TaNbO5 [Pm, monoclinic], ε_[001] = -2%, uniaxial; PBE; electron band mass: 0.71 m_e